silicon (001) (clean, 2x1 reconstruction), band of the bend of SiH bonded to three Si (2 modes per cell) at the reacting site after the step Ge2H6(g) → Ge2H5* + H* (at neighbouring atoms of two dimers in one row (bare Si and bare Si)), cell area 2.4 nm² by rev-vdW-DF2 (remark: not checked against measurements; the product may have lower forms) => out-of-plane IR intensity per cell 0.2 km/mol